Simulation summary

PBEsol gives Y2ScInAl8N12 (space group Cm) a formation energy of -1.42 eV per atom.

PBE+D3(BJ) gives a free-standing 2D crystal of Sn$_{2}$GeS$_{2}$Se$_{4}$ (space group Cm, no. 8) (1 layer) a formation energy of -0.24 eV per atom.

PET-MAD-S 1.6 (machine-learned potential) predicts that InGaAlAs3 (space group Imm2) has a formation energy of -0.46 eV per atom.

In experiments on AlN (hexagonal, P63mc), the formation enthalpy is -318 kJ/mol (298 K). PET-OMat-S (machine-learned potential) predicts that AlN (space group F-43m) has a formation energy of -1.45 eV per atom.

PET-MAD-S 1.6 (machine-learned potential) predicts that HfTiSe2Te2 (space group Pm) (remark: doubtful: it includes the strain energy of another functional's geometry) has a formation energy of -1.16 eV per atom.

MACE-MPA-0 (machine-learned potential) predicts that a sheet of CdCl2 (space group R-3m) (1 layer) (remark: doubtful: it includes the strain energy of another functional's geometry) has a formation energy of -1.22 eV per atom.

r²SCAN predicts that In$_{3}$As$_{2}$Sb (space group I$\bar{4}$m2, no. 119) has a formation energy of -0.32 eV per atom.

TPSS gives InAl$_{7}$N$_{4}$P$_{4}$ (space group Cm, no. 8) (remark: doubtful: it includes the strain energy of another functional's geometry) a formation energy of -0.72 eV per atom.